First-principles data

Task: estimate the r²SCAN result for an O atom (bonded to 2 In and 1 Ga at 1.87 to 2.14 Å) in amorphous 5:1:3 indium-gallium-zinc oxide (quenched structure 6, no defects) (remark: such values missed their lab check; a learned potential made the glass).
Answer: quadrupole coupling C_Q of ¹⁷O 2.92 MHz and field-gradient asymmetry η 0.47

Task: estimate the r²SCAN result for an O atom (bonded to 2 In and 1 Zn; 2.90 Å from the defect) at interstitial H (charge -1; as a hydroxyl; nearest metals In at 2.4 Å, In at 2.5 Å, Zn at 2.6 Å, In at 2.7 Å and In at 2.8 Å) in amorphous indium zinc oxide with an atomic In:Zn ratio of 2:1 (remark: such values missed their lab check; a learned potential made the glass; it may ionize in a larger cell; metals trap two of the electrons, and in HSE06 such forms are almost never as stable as charge +1; includes a lasting rearrangement of the glass).
Answer: quadrupole coupling C_Q of ¹⁷O 4.47 MHz and field-gradient asymmetry η 0.78

Q: What does LAK on r²SCAN geometries give for an O atom (bonded to 3 In; 2.97 Å from the defect) at two interstitial H from a split H2 (charge 0; as one H on metal and a hydroxyl; the metals nearest to either H are In at 1.9 Å, In at 2.0 Å, In at 2.5 Å, In at 2.6 Å and In at 2.7 Å) in amorphous In-Ga-Zn oxide (In:Ga:Zn = 10:1:1) (remark: such values missed their lab check; a learned potential made the glass)?
A: The quadrupole coupling C_Q of ¹⁷O is 5.14 MHz.

Task: estimate the r²SCAN result for an O atom (bonded to 1 Ga and 3 Zn at 1.86 to 2.08 Å) in amorphous 1:3:6 indium-gallium-zinc oxide (quenched structure 6, no defects) (remark: such values missed their lab check; a learned potential made the glass).
Answer: quadrupole coupling C_Q of ¹⁷O -3.12 MHz and field-gradient asymmetry η 0.68

Task: estimate the LAK on r²SCAN geometries result for an O atom (bonded to 2 In and 1 Zn; 3.46 Å from the defect) at an O vacancy holding one H (charge -1; as H on metal; the missing O was bonded to 2 In and 2 Zn; nearest metals In at 1.7 Å, Zn at 1.9 Å, In at 2.1 Å, Zn at 2.4 Å and Ga at 3.4 Å) in amorphous InGaZnO4 quenched at 3 K/ps (remark: such values missed their lab check; a learned potential made the glass; it may ionize in a larger cell; metals trap two of the electrons, and in HSE06 such forms are almost never as stable as charge +1).
Answer: quadrupole coupling C_Q of ¹⁷O 5.40 MHz

Q: What does HSE06 on r²SCAN geometries give for an O atom (bonded to 2 In and 1 Ga; 3.73 Å from the defect) at interstitial H (charge +1; as a hydroxyl; nearest metals Ga at 2.4 Å, Ga at 2.5 Å, Ga at 2.5 Å, Ga at 2.6 Å and In at 3.2 Å) in amorphous indium gallium oxide with an atomic In:Ga ratio of 1:1 (remark: such values missed their lab check; a learned potential made the glass)?
A: The quadrupole coupling C_Q of ¹⁷O is 5.79 MHz.

Task: estimate the LAK on r²SCAN geometries result for an O atom (bonded to 3 Ga; 3.75 Å from the defect) at an O vacancy holding two H (charge 0; as two H on metals; the missing O was bonded to 3 Ga; nearest metals Ga at 2.1 Å, Ga at 2.3 Å, Ga at 2.9 Å, Zn at 3.0 Å and Ga at 3.2 Å) in amorphous 1:4:1 indium-gallium-zinc oxide (remark: such values missed their lab check; a learned potential made the glass; includes a lasting rearrangement of the glass).
Answer: quadrupole coupling C_Q of ¹⁷O 4.73 MHz

Q: What does r²SCAN give for an O atom (bonded to 1 In and 3 Zn; 2.92 Å from the defect) at an O vacancy (charge +2; the missing O was bonded to 1 In and 3 Zn; nearest metals Zn at 2.1 Å, Zn at 2.1 Å, In at 2.5 Å, Zn at 2.8 Å and In at 3.3 Å) in amorphous indium zinc oxide with an atomic In:Zn ratio of 1:3 (remark: such values missed their lab check; a learned potential made the glass)?
A: The quadrupole coupling C_Q of ¹⁷O is -2.75 MHz and the field-gradient asymmetry η is 0.51.

Task: estimate the r²SCAN result for an O atom (bonded to 2 In and 1 Ga at 1.87 to 2.11 Å) in amorphous indium gallium oxide with an atomic In:Ga ratio of 2:1 (quenched structure 6, no defects) (remark: such values missed their lab check; a learned potential made the glass).
Answer: quadrupole coupling C_Q of ¹⁷O 4.55 MHz and field-gradient asymmetry η 0.68

Q: What does r²SCAN give for an O atom (bonded to 2 In and 1 Ga at 1.76 to 2.15 Å) in amorphous In-Ga oxide (In:Ga = 1:2) (defect-free, quenched sample 4) (remark: such values missed their lab check; a learned potential made the glass)?
A: The quadrupole coupling C_Q of ¹⁷O is 4.86 MHz and the field-gradient asymmetry η is 0.19.

Task: estimate the r²SCAN result for an O atom (bonded to 4 In at 2.07 to 2.47 Å) in amorphous 1:1:2 indium-gallium-zinc oxide (quenched structure 7, no defects) (remark: such values missed their lab check; a learned potential made the glass).
Answer: quadrupole coupling C_Q of ¹⁷O -4.05 MHz and field-gradient asymmetry η 0.64

Task: estimate the r²SCAN result for an O atom (bonded to 4 In; 3.55 Å from the defect) at an O vacancy (charge +2; the missing O was bonded to 3 In and 1 Ga; nearest metals In at 2.0 Å, In at 2.0 Å, Ga at 2.2 Å, In at 2.6 Å and Ga at 3.7 Å) in amorphous indium gallium oxide with an atomic In:Ga ratio of 3:1 (remark: such values missed their lab check; a learned potential made the glass).
Answer: quadrupole coupling C_Q of ¹⁷O -3.40 MHz and field-gradient asymmetry η 0.34

Q: What does r²SCAN give for an O atom (bonded to 1 In and 2 Ga; 3.86 Å from the defect) at interstitial H (charge -1; as H on metal; nearest metals Ga at 1.8 Å, In at 1.9 Å, Ga at 3.1 Å, Ga at 3.3 Å and Ga at 3.3 Å) in amorphous 1:3:2 indium-gallium-zinc oxide (remark: such values missed their lab check; a learned potential made the glass; usually not the lowest form at this charge; includes a lasting rearrangement of the glass)?
A: The quadrupole coupling C_Q of ¹⁷O is 5.11 MHz and the field-gradient asymmetry η is 0.30.

Q: What does r²SCAN give for an O atom (bonded to 2 Ga and 1 Zn; 2.94 Å from the defect) at an O vacancy with one H 2.4 Å away (charge -1; as H on metal; the missing O was bonded to 1 Ga and 2 Zn; the metals nearest to the vacant site are Ga at 1.4 Å, Zn at 1.6 Å, Zn at 1.7 Å, Ga at 3.3 Å and Ga at 3.4 Å) in amorphous gallium zinc oxide with an atomic Ga:Zn ratio of 1:1 (remark: such values missed their lab check; a learned potential made the glass; metals trap two of the electrons; the sign means little, as η is near 1)?
A: The quadrupole coupling C_Q of ¹⁷O is -3.88 MHz and the field-gradient asymmetry η is 0.94.

Q: What does r²SCAN give for an O atom (bonded to 1 In and 2 Ga; 2.67 Å from the defect) at interstitial H (charge -1; as H on metal; nearest metals In at 1.8 Å, In at 2.0 Å, Ga at 2.8 Å, Ga at 2.8 Å and In at 3.2 Å) in amorphous indium gallium oxide with an atomic In:Ga ratio of 1:5 (remark: such values missed their lab check; a learned potential made the glass; usually not the lowest form at this charge; includes a lasting rearrangement of the glass)?
A: The quadrupole coupling C_Q of ¹⁷O is 3.60 MHz and the field-gradient asymmetry η is 0.37.

Q: What does HSE06 on r²SCAN geometries give for an O atom (bonded to 1 Ga and 3 Zn at 1.83 to 2.20 Å) in amorphous gallium zinc oxide with an atomic Ga:Zn ratio of 1:5 (quenched structure 3, no defects) (remark: such values missed their lab check; a learned potential made the glass)?
A: The quadrupole coupling C_Q of ¹⁷O is 5.34 MHz.

Task: estimate the HSE06 on r²SCAN geometries result for an O atom (bonded to 2 Ga and 1 Zn; 2.78 Å from the defect) at an O vacancy with one H 3.9 Å away (charge -1; as H on metal; the missing O was bonded to 2 Ga and 2 Zn; the metals nearest to the vacant site are Ga at 1.4 Å, Ga at 1.7 Å, Ga at 2.1 Å, Ga at 3.0 Å and Ga at 3.6 Å) in amorphous gallium zinc oxide with an atomic Ga:Zn ratio of 5:1 (remark: such values missed their lab check; a learned potential made the glass; metals trap two of the electrons).
Answer: quadrupole coupling C_Q of ¹⁷O 4.16 MHz

Q: What does LAK on r²SCAN geometries give for an O atom (bonded to 2 In and 2 Zn; 3.55 Å from the defect) at an O vacancy holding two H (charge +2; as one H on metal and a hydroxyl; the missing O was bonded to 1 In and 3 Zn; nearest metals Zn at 1.7 Å, In at 1.9 Å, Zn at 2.2 Å, Zn at 2.7 Å and In at 3.3 Å) in amorphous indium zinc oxide with an atomic In:Zn ratio of 1:2 (remark: such values missed their lab check; a learned potential made the glass)?
A: The quadrupole coupling C_Q of ¹⁷O is 2.93 MHz.

Q: What does r²SCAN give for an O atom (bonded to 2 Ga and 2 Zn; 2.82 Å from the defect) at an O vacancy with one H 3.1 Å away (charge -1; as H on metal; the missing O was bonded to 1 Ga and 2 Zn; the metals nearest to the vacant site are Zn at 1.6 Å, Ga at 1.6 Å, Zn at 2.2 Å, Zn at 2.6 Å and In at 3.3 Å) in amorphous 2:1:1 indium-gallium-zinc oxide (remark: such values missed their lab check; a learned potential made the glass; the structure isn't a minimum in HSE06; it may ionize in a larger cell; metals trap two of the electrons, and in HSE06 such forms are almost never as stable as charge +1)?
A: The quadrupole coupling C_Q of ¹⁷O is 2.00 MHz and the field-gradient asymmetry η is 0.78.

Q: What does r²SCAN give for an O atom (bonded to 2 In, 1 Ga and 1 Zn at 1.99 to 2.23 Å) in amorphous In-Ga-Zn oxide (In:Ga:Zn = 1:2:1) (defect-free, quenched sample 5) (remark: such values missed their lab check; a learned potential made the glass)?
A: The quadrupole coupling C_Q of ¹⁷O is 4.97 MHz and the field-gradient asymmetry η is 0.48.

Q: What does r²SCAN give for an O atom (bonded to 1 In and 2 Ga; 2.59 Å from the defect) at an O vacancy holding two H (charge +2; as one H on metal and a hydroxyl; the missing O was bonded to 1 In and 2 Ga; nearest metals Ga at 1.8 Å, In at 2.2 Å, Ga at 2.5 Å, Ga at 3.4 Å and Ga at 3.8 Å) in amorphous 2:3:1 indium-gallium-zinc oxide (remark: such values missed their lab check; a learned potential made the glass)?
A: The quadrupole coupling C_Q of ¹⁷O is 4.23 MHz and the field-gradient asymmetry η is 0.89.

Task: estimate the HSE06 on r²SCAN geometries result for an O atom (bonded to 1 In and 2 Zn at 1.92 to 2.06 Å) in amorphous 5:1:6 indium-gallium-zinc oxide (quenched structure 5, no defects) (remark: such values missed their lab check; a learned potential made the glass).
Answer: quadrupole coupling C_Q of ¹⁷O 5.05 MHz

Q: What does LAK on r²SCAN geometries give for an O atom (bonded to 3 Ga; 3.88 Å from the defect) at an O vacancy (charge +2; the missing O was bonded to 2 Ga and 1 Zn; nearest metals Zn at 1.8 Å, Ga at 2.1 Å, Ga at 2.6 Å, Zn at 3.0 Å and Ga at 3.3 Å) in amorphous gallium zinc oxide with an atomic Ga:Zn ratio of 2:1 (remark: such values missed their lab check; a learned potential made the glass)?
A: The quadrupole coupling C_Q of ¹⁷O is 4.37 MHz.

Q: What does LAK on r²SCAN geometries give for an O atom (bonded to 3 In and 1 Zn; 2.53 Å from the defect) at an O vacancy (charge +2; the missing O was bonded to 4 In; nearest metals In at 2.2 Å, In at 2.5 Å, In at 2.5 Å, In at 2.6 Å and In at 3.1 Å) in amorphous 4:1:1 indium-gallium-zinc oxide (remark: such values missed their lab check; a learned potential made the glass)?
A: The quadrupole coupling C_Q of ¹⁷O is -3.34 MHz.